Simulation summary

formula  symmetry  case  method  remark  result
MnNiZn₆ intermetallic  No. 123  copper-for-nickel substitution (Cu_Ni), 1 in 4  r²SCAN+rVV10  doubtful  net spin moment of the cell 13.51 μB
Pb₃O₄ (trilead tetraoxide)  No. 55  manganese-for-lead substitution (Mn_Pb) (site 2 of 2), 1 in 12  SCAN  doubtful: the moment doesn't fit the electron count, so bands are partly filled on this k-mesh  net spin moment of the cell 3.554 μB; largest spin moment on one atom 3.522 μB